Calculated properties

1. monoclinic HfO2 [P21/c], Se on O's site, charge +3, spin 1/2, on the O site with 3 Hf at a mean 2.08 Å, about C1 symmetry, nucleus: Se with 2 O at 1.93 to 1.98 Å and 3 Hf at 2.55 to 2.83 Å, part of the defect and with the most spin: HSE06 (remark: this charge is never the stable one; the isotropic part lacks core polarization; in a test radical the isotropic part was over 25% off the all-electron value) isotropic ⁷⁷Se hyperfine coupling constant 1155 MHz, ⁷⁷Se dipolar hyperfine constant T (A∥ = A_iso + 2T) 269 MHz